CaRhSi [P4/nmm], (100) surface, 10.2 Å film / mBEEF / density of states within about 0.2 eV of the Fermi energy: 0.558 states/eV per atom
monoclinic Sr2Pd2Bi3 (100) [C2/m], d_slab = 10.6 Å / WC / density of states within about 0.2 eV of the Fermi energy: 0.276 states/eV per atom
TaRu5Si4 [P4/mmm] / GGA-PBEsol (remark: doubtful) / density of states within about 0.2 eV of the Fermi energy: 0.333 states/eV per atom
tetragonal MnCo4Ni4 (100) [I4/mmm], d_slab = 11.1 Å / HSE12 / density of states within about 0.2 eV of the Fermi energy: 0.144 states/eV per atom / spin polarization P close to the Fermi level: 36.96 % / maximum spin magnetic moment on a single atom: 3.941 μB